1. magnesium metagermanate [C2/m, monoclinic], under biaxial strain of +3% in the (001) plane, other dimensions fixed: SevenNet-l3i5 (machine-learned potential) total energy per atom referenced to zero strain 10.11 meV/atom, half-trace of the in-plane stress tensor (compression negative) 4.731 GPa
2. Ba2ZrTiO6 [P4/mmm], -1.5% biaxial strain in the (110) plane: DFT (PBE) total energy per atom referenced to zero strain 6.948 meV/atom, half-trace of the in-plane stress tensor (compression negative) -5.189 GPa
3. Ba4Nb2O9 [P-3m1, trigonal]: DFT (PBE) (remark: doubtful) hole effective mass (harmonic mean over directions) 2.200 m0
4. SrAl4 [I4/mmm, tetragonal]: DFT (LDA) (remark: without LO-TO splitting) top zone-centre optical mode 388 cm^-1
5. InGa2P2Sb [I-4m2, tetragonal]: hybrid DFT (HSE06) theoretical Eg 0.94 eV
6. LiI [Fm-3m]: hybrid DFT (HSE06) theoretical Eg 5.14 eV; vs experiment: band gap = 6.0 eV
7. chromium(III) vanadate [Imma, orthorhombic]: rSCAN largest local magnetic moment (spin contribution) 2.822 Bohr magnetons; vs experiment: CrVO4 (Cmcm): ordered moment = 2.1 μB (for Cr, 4.2 K)
8. SiGe3O8 [Immm, orthorhombic], ε_biax = -3% in the (001) plane: PBEsol+D3 volume per atom 8.6 Å³/atom
9. AlB2N3 [P6_3mc, hexagonal], ε_biax = +0.5% in the (0001) plane: DFT (LDA) (0001) out-of-plane strain -0.123 %
10. Ga2TeSe, 2D sheet, uniaxially strained by -1% along a shortest lattice vector: DFT (PBE) (remark: doubtful) EA 4.30 eV
11. K3Rb3Bi2 [P-6m2, hexagonal]: PBE+D3(BJ) (remark: doubtful: it includes the strain energy of another functional's geometry) formation energy from the elements -0.36 eV per atom
12. TiRuTe [F-43m, cubic], under biaxial strain of +4.5% in the (111) plane, other dimensions fixed: DFT (PBE) electron band mass 0.32 m0
13. In5AlP6 [Cm, monoclinic]: PBE0 theoretical Eg 2.36 eV
14. Na3ScAs2 [Cmmm, orthorhombic], at a pressure of 2 GPa: DFT (PBEsol) theoretical Eg 0.00 eV
15. Bi3Se4 [R-3m]: r2SCAN+rVV10 D(E) averaged from about 0.2 eV below to about 0.2 eV above EF 0.373 states/eV per atom
16. Bi2S2ICl [Pmn21]: r2SCAN+D3(BJ) volume per atom 28.3 Å³/atom
17. Fe2Co3Ni3 [P-4m2, tetragonal], ε_biax = -2.4% in the (001) plane: DFT (PBE) net magnetic moment μ 1.49 μ_B/atom
18. wurtzite SiGe, +1% uniaxial strain parallel to [1-100]: DFT (PBE) mean transverse strain ε_trans -0.163 %
19. V3Nb3Si2 [R32, rhombohedral]: DFT (PBEsol) formation energy from the elements -0.42 eV per atom
20. K3Sb2Cl9 [P321, trigonal]: PET-OMAD-S (machine-learned potential) (remark: without LO-TO splitting) top zone-centre optical mode 291 cm^-1
21. BaPbO3 [Imma], +2.4% biaxial strain in the (001) plane, other dimensions held: DFT (PBE) mean NN distance 2.346 angstrom, min. O–1NN distance 2.242 angstrom, maximum distance from O to its first-shell neighbors 2.263 angstrom
22. KNb4O5F [P4/mmm, tetragonal], +3.6% [100]/[001] shear strain: PET-OMat-S (machine-learned potential) total energy per atom referenced to zero strain 3.045 meV/atom, shear stress 2.024 GPa
23. TaNbP2 [Pmma, orthorhombic]: SevenNet-l3i5 (machine-learned potential) B0 160 GPa
24. β-plumbous oxide [Pbcm, orthorhombic], +6.75% [001]/[100] shear strain: PBE+D3(BJ) electron band mass 0.32 m0